{"compound": "YSc4", "space_group": "I4/m", "method": "WC", "density of states within about 0.2 eV of the Fermi level [states/eV per atom]": 1.933}
{"compound": "ErCuPb", "space_group": "P6_3mc", "method": "HSE06", "density of states within about 0.2 eV of the Fermi level [states/eV per atom]": 0.117, "spin polarisation near the Fermi level [%]": 17.01, "largest spin moment on one atom [μB]": 3.029}
{"compound": "(110)-oriented TiIr8 surface", "space_group": "I4/mmm", "system": "23.0 Å thick layer", "method": "OFR2", "density of states within about 0.2 eV of the Fermi level [states/eV per atom]": 1.133}
{"compound": "PdAg2", "space_group": "I4/mmm", "system": "(001) surface, 11.8 Å film", "method": "SCAN+rVV10", "density of states within about 0.2 eV of the Fermi level [states/eV per atom]": 0.353}
{"compound": "VRu2Ga", "space_group": "Fm-3m", "method": "PBEsol", "density of states within about 0.2 eV of the Fermi level [states/eV per atom]": 0.209, "mean Fermi velocity [10⁵ m/s]": 4.082}
{"compound": "(100)-oriented SrLa4Pt4 surface", "space_group": "I4/m", "system": "19.1 Å thick layer", "method": "r2SCAN", "density of states within about 0.2 eV of the Fermi level [states/eV per atom]": 0.625}
{"compound": "(100)-oriented Hf3NbCN2 surface", "space_group": "I4mm", "system": "9.0 Å thick layer", "method": "PBEsol", "density of states within about 0.2 eV of the Fermi level [states/eV per atom]": 0.507}
{"compound": "(010)-oriented Ca6Pd5Ag surface", "space_group": "Cmmm", "system": "14.9 Å thick layer", "method": "r²SCAN+SOC", "remark": "doubtful", "density of states within about 0.2 eV of the Fermi level [states/eV per atom]": 0.318}
{"compound": "(101)-oriented ZrCr2Al4 surface", "space_group": "I4/mmm", "system": "11.8 Å thick layer", "method": "r²SCAN-L", "density of states within about 0.2 eV of the Fermi level [states/eV per atom]": 0.662}
{"compound": "TlNi3O6", "space_group": "C2/m", "system": "(010) surface, 4.2 Å film", "method": "r2SCAN", "density of states within about 0.2 eV of the Fermi level [states/eV per atom]": 0.820}
{"compound": "(10-10)-oriented Sc3Ga4Ge2 surface", "space_group": "P-62m", "system": "11.9 Å thick layer", "method": "HSE06", "density of states within about 0.2 eV of the Fermi level [states/eV per atom]": 0.411}
{"compound": "Hf2WSi2", "space_group": "P4/mbm", "system": "(101) surface, 13.0 Å film", "method": "PBEsol", "density of states within about 0.2 eV of the Fermi level [states/eV per atom]": 0.472}
{"compound": "(010)-oriented TiMo11 surface", "space_group": "Cmmm", "system": "6.6 Å thick layer", "method": "PBEsol", "density of states within about 0.2 eV of the Fermi level [states/eV per atom]": 1.038}
{"compound": "Mn2ZnC", "system": "(11-20)-oriented film, thickness t ≈ 8 Å (ordered-cell indices), Cu substitution at the outermost Mn sites", "method": "PBEsol", "density of states within about 0.2 eV of the Fermi level [states/eV per atom]": 0.560, "spin polarisation near the Fermi level [%]": -7.03, "largest spin moment on one atom [μB]": 1.735}
{"compound": "Ti2Ni2Ga", "space_group": "P4/mbm", "method": "PBEsol", "density of states within about 0.2 eV of the Fermi level [states/eV per atom]": 0.611, "shear modulus (Hill average) [GPa]": 73.26, "Young's modulus (Hill average) [GPa]": 191.4, "elastic constant C11 [GPa]": 249.7, "elastic constant C12 [GPa]": 128.3, "elastic constant C13 [GPa]": 122.0}
{"compound": "(110)-oriented TiAgAl2 surface", "space_group": "P4mm", "system": "8.4 Å thick layer", "method": "r2SCAN", "density of states within about 0.2 eV of the Fermi level [states/eV per atom]": 0.595}